First-principles data

- cubic aluminum phosphide (space group F4̄3m), 30° Shockley partials, Burgers vector 1/6⟨112⟩, line along ⟨110⟩, glide plane (111), core structure: glide set, with its core atoms paired along the line, dipole array with cores 19 Å apart: DFT-r2SCAN (remark: not checked against measurements) smallest bond angle in the aluminum-core dislocation structure 87 °, largest bond angle in the Al core 127 °, minimum Voronoi atomic volume deviation from the bulk value in the Al dislocation core -4.9 %, upper limit of the per-atom Voronoi volume change with respect to the perfect crystal, Al core 8.0 %
- cubic indium arsenide (space group F4̄3m), screw-oriented perfect dislocation, Burgers vector 1/2⟨110⟩, line along ⟨110⟩, core structure: shuffle set, in the middle of a six-membered ring, dipole array with cores 21 Å apart: DFT-r2SCAN (remark: not checked against measurements; the cell has little or no gap, so it may not be converged) minimum bond angle at the core 89 °, θ_max at the core 133 °
- cubic aluminum antimonide (space group F4̄3m), intrinsic Frank partial, (111) stacking fault bounded by 1/3⟨111⟩ partials running along ⟨110⟩, minimum-energy core found, arrayed dipoles with a core-to-core spacing of 18 Å: DFT-r2SCAN (remark: not checked against measurements) smallest bond angle in the antimony-core dislocation structure 70 °, largest bond angle in the Sb core 151 °, minimum Voronoi atomic volume deviation from the bulk value in the Sb dislocation core -5.5 %, upper limit of the per-atom Voronoi volume change with respect to the perfect crystal, Sb core 17.0 %
- hexagonal indium nitride (space group P6₃mc), (a+c)-type threading dislocation, Burgers vector 1/3⟨11-23⟩, line along [0001], glide plane (1-100), core structure: 5/7 ring, dipole array with cores 21 Å apart: DFT-r2SCAN (remark: not checked against measurements; the cell has little or no gap, so it may not be converged) minimum bond angle at the core 83 °, θ_max at the core 141 °
- cubic zinc selenide (space group F4̄3m), non-dissociated 60° dislocation, b = 1/2⟨110⟩, line direction ⟨110⟩, slip plane (111), lowest-energy core found, periodic dislocation dipole, core separation 19 Å: DFT-r2SCAN (remark: not checked against measurements; the cell has little or no gap, so it may not be converged) smallest bond angle in the zinc-core dislocation structure 57 °, largest bond angle in the Zn core 150 °
- Si (space group Fd-3m), perfect screw dislocation, Burgers vector 1/2⟨110⟩, line along ⟨110⟩, core structure: shuffle set, in the middle of a six-membered ring, dipole array with cores 19 Å apart: DFT-r2SCAN (remark: not checked against measurements) minimum bond angle at the core 92 °, θ_max at the core 128 °, min. ΔV_Voronoi/V_bulk at the core -2.2 %, maximum change in atomic Voronoi volume relative to bulk at the dislocation core 0.9 %
- cubic aluminum arsenide (space group F4̄3m), screw-oriented perfect dislocation, Burgers vector 1/2⟨110⟩, line along ⟨110⟩, core structure: glide set, reconstructed with a double period, dipole array with cores 20 Å apart: DFT-r2SCAN (remark: not checked against measurements) minimum bond angle at the core 91 °, θ_max at the core 127 °, min. ΔV_Voronoi/V_bulk at the core -3.9 %, maximum change in atomic Voronoi volume relative to bulk at the dislocation core 7.7 %
- cubic germanium (space group Fd3̄m), 90° Shockley partials, Burgers vector 1/6⟨112⟩, line along ⟨110⟩, glide plane (111), core structure: glide set, with the single-period reconstruction, dipole array with cores 20 Å apart: DFT-r2SCAN (remark: not checked against measurements) minimum bond angle at the core 96 °, θ_max at the core 134 °, min. ΔV_Voronoi/V_bulk at the core -6.1 %, maximum change in atomic Voronoi volume relative to bulk at the dislocation core 7.0 %
- cubic gallium arsenide (space group F4̄3m), 90° Shockley partials, Burgers vector 1/6⟨112⟩, line along ⟨110⟩, glide plane (111), core structure: glide set, with the double-period reconstruction, dipole array with cores 20 Å apart: DFT-r2SCAN (remark: not checked against measurements) smallest bond angle in the arsenic-core dislocation structure 94 °, largest bond angle in the As core 133 °, minimum Voronoi atomic volume deviation from the bulk value in the As dislocation core -6.0 %, upper limit of the per-atom Voronoi volume change with respect to the perfect crystal, As core 6.9 %
- BP (space group F-43m), 30° Shockley partial, Burgers vector 1/6⟨112⟩, line along ⟨110⟩, glide plane (111), core structure: shuffle set, without the glide set's core column, dipole array with cores 15 Å apart: DFT-r2SCAN (remark: not checked against measurements) smallest bond angle in the phosphorus-core dislocation structure 103 °, largest bond angle in the P core 117 °, minimum Voronoi atomic volume deviation from the bulk value in the P dislocation core -4.1 %, upper limit of the per-atom Voronoi volume change with respect to the perfect crystal, P core 32.2 %
- cubic zinc telluride (space group F4̄3m), non-dissociated 60° dislocation, Burgers vector 1/2⟨110⟩, line along ⟨110⟩, glide plane (111), core structure: glide set, with a 5/7 ring and a single period, dipole array with cores 21 Å apart: DFT-r2SCAN (remark: not checked against measurements; the cell has little or no gap, so it may not be converged) smallest bond angle in the tellurium-core dislocation structure 83 °, largest bond angle in the Te core 134 °
- cubic boron arsenide (space group F4̄3m), non-dissociated 60° dislocation, Burgers vector 1/2⟨110⟩, line along ⟨110⟩, glide plane (111), core structure: glide set, with a 5/7 ring and a single period, dipole array with cores 17 Å apart: DFT-r2SCAN (remark: not checked against measurements; the cell has little or no gap, so it may not be converged) smallest bond angle in the arsenic-core dislocation structure 86 °, largest bond angle in the As core 137 °
- cubic gallium antimonide (space group F4̄3m), 90° Shockley partials, Burgers vector 1/6⟨112⟩, line along ⟨110⟩, glide plane (111), core structure: glide set, with the single-period reconstruction, dipole array with cores 21 Å apart: DFT-r2SCAN (remark: not checked against measurements; the cell has little or no gap, so it may not be converged) smallest bond angle in the gallium-core dislocation structure 95 °, largest bond angle in the Ga core 135 °
- cubic gallium phosphide (space group F4̄3m), screw-oriented perfect dislocation, slip vector 1/2⟨110⟩, dislocation line ∥ ⟨110⟩, minimum-energy core of those found, 19 Å between the two cores of the dipole: DFT-r2SCAN (remark: not checked against measurements) minimum bond angle at the core 85 °, θ_max at the core 127 °, min. ΔV_Voronoi/V_bulk at the core -4.6 %, maximum change in atomic Voronoi volume relative to bulk at the dislocation core 9.2 %
- cubic indium phosphide (space group F4̄3m), Frank partial bounding an extrinsic stacking fault, (111) stacking fault bounded by 1/3⟨111⟩ partials running along ⟨110⟩, minimum-energy core found, arrayed dipoles with a core-to-core spacing of 21 Å: DFT-r2SCAN (remark: not checked against measurements; the cell has little or no gap, so it may not be converged) smallest bond angle in the phosphorus-core dislocation structure 72 °, largest bond angle in the P core 142 °
- hexagonal aluminum nitride (space group P6₃mc), perfect a-type screw dislocation in the basal plane, Burgers vector 1/3⟨11-20⟩, line along ⟨11-20⟩, core structure: shuffle set, in the middle of a six-membered ring, dipole array with cores 15 Å apart: DFT-r2SCAN (remark: not checked against measurements) minimum bond angle at the core 91 °, θ_max at the core 133 °, min. ΔV_Voronoi/V_bulk at the core -1.5 %, maximum change in atomic Voronoi volume relative to bulk at the dislocation core 4.6 %